[r2SCAN+rVV10] Si2N3H (space group P63/m), (0001) surface: ionization potential = 5.7 eV
[r2SCAN] Y3GeO7 (space group No. 20), (011) surface: ionization potential = 6.1 eV
[r2SCAN] Cs2HgSn (space group No. 63), (100) surface: ionization potential = 1.5 eV
[r2SCAN] bismuth indate (space group No. 36), (130) surface: ionization potential = 5.2 eV